Computed values

compound; space group; system; method; remark; result
C₁₁H₁₄N₄O₅; P-1, #2; -; r²SCAN+rVV10; -; "electron occupation of the 2p subshell per carbon atom 2.5; normalized first moment of the occupied C 2p projected density of states about the VBM -5.44 eV; electron occupation of the 1s subshell per hydrogen atom 0.6; normalized first moment of the occupied H 1s projected density of states about the VBM -5.63 eV; electron occupation of the 2p subshell per oxygen atom 4.7; normalized first moment of the occupied O 2p projected density of states about the VBM -3.11 eV"
Fe₂Rh₅Ir; I4/mmm, #139; -; DFT (r2SCAN); -; "volume dependence of the magnetic moment, ∂ln m/∂ln V 0.75; bulk modulus (K) 254 GPa"
LaPt₂; P6/mmm, #191; -; DFT (r2SCAN); -; "La 5d projected DOS at the Fermi level (states/eV per La atom) 0.68; La 4f projected DOS at the Fermi level (states/eV per La atom) 0.093; Pt 5d projected DOS at the Fermi level (states/eV per Pt atom) 0.96"
MoBr₂Cl₂; C2/m, #12; -; hybrid DFT (HSE06); -; calculated band gap 1.24 eV
Ba₃Sr₂Ag₂; C2/m, #12; -; DFT (r2SCAN); -; "avg. Bader vol. (Ba) 41.7 Å³; avg. Bader vol. (Sr) 43.0 Å³; avg. Bader vol. (Ag) 54.2 Å³"
Y₆C₃Se₂; C2/m, #12; -; DFT (r2SCAN); -; "volume dependence of the magnetic moment, ∂ln m/∂ln V 1.11; bulk modulus (K) 85.8 GPa"
C₁₆H₁₃Cl₂P; P-1, #2; -; r²SCAN+rVV10; -; mean atomic volume 11.0 Å^3/atom
EuY₃(PO₄)₄; Cm, #8; -; DFT (r2SCAN); -; hole effective mass along the b axis 23 m_0
Mg₂AgAl₂; C2/m, #12; -; DFT (r2SCAN); metallic, and in good metals electrons carry most of the heat; "B/G 2.71; longitudinal elastic wave velocity (vl) 5.04 km/s; transverse sound velocity 2.51 km/s; average sound speed v_avg 2.81 km/s; characteristic Debye temperature Θ 317 K; theoretical minimum κL 0.80 W/(m·K)"
Sc₂Co; I4/mcm, #140; -; DFT (r2SCAN); -; "C11 111 GPa; C12 67.8 GPa; C13 40.0 GPa; C33 155 GPa; C44 1.8 GPa; C66 21.2 GPa"
ZrSnSb; P4/nmm, #129; 121Sb Mössbauer spectrum; DFT (r2SCAN); -; "δ(Sb) relative to InSb 0.35 mm/s; Sb quadrupole coupling constant -2.36 mm/s; principal component of the electric field gradient at the antimony site 5.38 ×10²¹ V/m²; EFG asymmetry parameter η at the Sb site 0.00"
RbAuH₄; C2/c, #15; -; DFT (r2SCAN); -; "electron mass 4° off the c-axis 0.48 m_0; me* (4° from a*) 0.82 m_0; electron effective mass me* along the b direction 0.83 m_0"
La₃PdSi₃; Imm2, #44; -; DFT (r2SCAN); -; "C44 24.5 GPa; C55 24.0 GPa; C66 44.3 GPa"
MgRhF₅; C2/c, #15; -; DFT (r2SCAN); -; ΔHf -2.56 eV atom⁻¹
YbRu₂O₆; P-31m, #162; -; DFT (r2SCAN); -; "nearest-neighbour bond length d(Ru–O) 1.97 Å; nearest-neighbour bond length d(Yb–O) 2.25 Å"
Ca₂InBi₄; I4/mmm, #139; -; r²SCAN+rVV10; -; B0 43 GPa